gas-phase oxidative addition Rh(MeCp) + H2O → RhH(MeCp)(OH) | PBE0-D3(BJ)//ωB97X-D3(BJ) (remark: the same calculation in ωB97M-V missed its lab check on activation energies) | ΔH‡(298 K) relative to separated reactants on the triplet surface 34.8 kJ/mol
gaseous MoCl⁻, septet, anion of: molybdenum monochloride | ωB97X-D3(BJ) (remark: a ground state's spin is unsure) | d(Mo–Cl) 2.497 Å
clean ruthenium (0001) surface, reaction Hf(MeCp)2Me(OMe) → Hf(MeCp)2(OMe)* + Me* (Hf(MeCp)2Me(OMe) = methoxo(methyl)bis(methylcyclopentadienyl)hafnium) at a full inhibitor layer of ethanol (bound by EtOH → C2H5O* + ½ H2; 5.7 per nm²), in-plane cell area 1.57 nm² | r2SCAN+rVV10 (remark: an unconfirmed saddle; the inhibitors move aside, over an unknown barrier) | atoms-in-molecules (AIM) charge of the reacting Ru atom at the transition state 0.17 e | atoms-in-molecules (AIM) charge of the reacting Hf atom at the transition state 2.20 e | atoms-in-molecules (AIM) charge of the reacting C atom at the transition state -0.36 e
non-crystalline Si2N2O, reaction Si-O + H2O → Si-OH + H-O of one molecule with one Si-O bond, single site chosen for a low-energy transition state: bond length 1.63 Å, Si under attack with 3 O and 1 N neighbors, departing O with 2 Si neighbors and a bond angle of 120° | r2SCAN+rVV10 (remark: this method missed its lab check on reaction energies; a learned potential made the glass; the attacked bond doesn't fully break) | reaction energy relative to the gas-phase molecule and the pristine glass (negative = exothermic) -0.76 eV
CuCl2(001) slab, reaction Cu(hfac)2* → Cu vacancy + Cu(hfac)2(g) at a top Cu atom (originally bonded to 4 Cl), 1.67 nm² slab cell | rev-vdW-DF2//r2SCAN+rVV10 (remark: not checked against measurements; a lower magnetic state may exist; its electronic state is in doubt) | energy to desorb the etch product 1.31 eV
amorphous Al2O3 with 7.2 OH per 100 Å² of surface, reaction O-[C3H9Si]* + Hf(NMe2)4 → O-Hf(NMe2)3* + [C3H9Si]NMe2 (Hf(NMe2)4 = tetrakis(dimethylamido)hafnium) at a full inhibitor layer of (dimethylamino)trimethylsilane (bound by SiMe3(NMe2) + H* → SiC3H9* + C2H7N; 2.7 per nm²), 1.11 nm² supercell, gas pressure 10 Pa | transition-state theory on HSE06-D3(BJ)//r2SCAN+rVV10 (remark: not checked against measurements; from a constrained structure, not a true saddle; one patch of a glass that a learned potential made; the slab has a lower form; the true top may be higher; with estimated vibrations) | log10 of the rate constant from the adsorbed state in s⁻¹ at 250 °C -14.0
the gas-phase reaction Mg(EtCp)2 + HF → Mg(EtCp)F + EtCpH | transition-state theory on ωB97M-V//PBE0-D3(BJ) (remark: not checked against measurements; the saddle lies below the separated products; the reactants first form a complex; the barrier from the reactants' complex may be much higher) | log10 k_eff (s⁻¹) per molecule at 100 Pa co-reactant pressure and 200 °C 6.0 | log10 k_eff (s⁻¹) per molecule at 100 Pa co-reactant pressure and 300 °C 5.5 | log10 k_eff (s⁻¹) per molecule at 100 Pa co-reactant pressure and 400 °C 5.1
gaseous OsOCl, name: chlorooxoosmium | ωB97M-V//ωB97X-D3(BJ) (remark: a ground state's spin is unsure) | ΔE_relax (cation, neutral geometry → cation geometry) -0.06 eV
gas-phase dissociative electron attachment e⁻ + WF5(NHtBu) → WF5 + NHtBu⁻ | PBE0-D3(BJ)//ωB97X-D3(BJ) (remark: not checked against measurements) | Eth (thermochemical, 0 K) 2.62 eV
gas-phase metathesis of Al(CH3)2Cl with SiH3N(CH3)2 to form Al(N(CH3)2)(CH3)Cl and SiH3CH3 | transition-state theory with Eckart tunneling on r2SCAN-D4//ωB97X-D3(BJ) (remark: not checked against measurements; overstated, as the saddle lies below the reactants) | decadic logarithm of the reaction rate constant in cm³ per molecule per second at 100 °C in the high-pressure limit -17.3 | decadic logarithm of the reaction rate constant in cm³ per molecule per second at 200 °C in the high-pressure limit -17.2 | decadic logarithm of the reaction rate constant in cm³ per molecule per second at 300 °C in the high-pressure limit -17.0 | decadic logarithm of the reaction rate constant in cm³ per molecule per second at 400 °C in the high-pressure limit -16.9
Si (Fd-3m) with B on 1.56% of the Si sites (7.7×10²⁰ cm⁻³), periodic array of neutral dopants, at the undoped r2SCAN lattice, no spin-orbit coupling | HSE06 on r2SCAN geometries (remark: not checked against measurements) | free-hole-to-acceptor ratio p/NA 1 | calculated host Eg without dopants 1.142 eV
the aqueous oxidation of the Ge-H bond of GeH(GeH3)(OH)-H (a cluster model of germanium) by HO2⁻, 3 further explicit waters, etchant at 1 mol/L, multistep oxidation | B3LYP-D4/C-PCM (remark: this method missed its lab check; ωB97M-V's barriers for Ge and SiGe are far above those from measured etch rates) | free energy rise between the two structures that determine the ωB97M-V barrier (25 °C) 100.6 kJ/mol